When the reaction CH2CHCHCH* → CHCHCHCH* + H* on Si-terminated tetragonal MoSi2(112) is calculated with RPBE//rev-vdW-DF2 (remark: the surface itself rearranges), the reaction barrier measured from the adsorbed reactant is 1.63 eV.